First-principles data

crystal, symmetry, method, longitudinal speed of sound in a polycrystal [km/s], transverse speed of sound in a polycrystal [km/s], elastic Debye temperature [K]
monoclinic Cd2Ag4Si2SeS7, Pm, DFT-PBEsol, 4.275, 1.903, 228.6